Computed values

1. orthorhombic-I ZrO2 in Pbca, (001) plane strained biaxially by +1.6%, remaining dimensions unchanged: r2SCAN meta-GGA (remark: doubtful) strain energy per atom 8.468 meV per atom
2. tetragonal La2IrO5 in I4/m, -1.6% biaxial strain parallel to (100): MACE-MPA-0 (machine-learned potential) mean atomic volume 15.0 Å^3/atom
3. rhombohedral Y2Ru3Ag in R-3m: r2SCAN meta-GGA E_form -0.22 eV/atom
4. trigonal Ti8Al4CN3 in P-3m1, uniaxial [1-100] strain of -2%: PET-MAD-S 1.6 (machine-learned potential) mean atomic volume 13.2 Å^3/atom
5. rhombohedral Ca4P2HBr in R-3m: r2SCAN meta-GGA crystallographic density D_x 2.562 g/cm^3, mean nearest-neighbour distance 2.868 Å, a-axis length 4.202 Å, cell parameter along the c axis 38.55 Å, average of the 6 shortest interatomic distances from the P site 2.818 Å
6. MoTi3S4Se4 in P3m1: PET-OMat-S (machine-learned potential) (remark: doubtful: it includes the strain energy of another functional's geometry) E_form -0.99 eV/atom
7. orthorhombic ordered In0.5Ga0.5Bi in Ama2: MACE-MPA-0 (machine-learned potential) E_form 0.02 eV/atom
8. Fe6PtNi in Fm-3m: DFT (PBEsol) (remark: without LO-TO splitting) highest phonon wavenumber at q = 0 (without LO–TO splitting) 326 cm⁻¹
9. alpha-B2O3 in P3121, +3% uniaxial strain along [0001], other dimensions held: DFT-LDA (remark: doubtful) hole effective mass (harmonic mean over directions) 3.652 m_0
10. trigonal SiC in P3m1: HSE06 hybrid DFT effective mass of electrons 0.34 m_0 [measured: SiC (α, wurtzite, P63mc): electron mass = 0.6 m_e]
11. monoclinic TiPtTe4 in P2/m, at p = 4 GPa: r²SCAN+D3(BJ) longest Ti–neighbour distance in the first coordination sphere 2.750 Å, volume change -7.995 %
12. InGaAlTe4 in P-4, P-4 order with 67% unlike pairs: DFT (PBEsol) mean atomic volume 33.3 Å^3/atom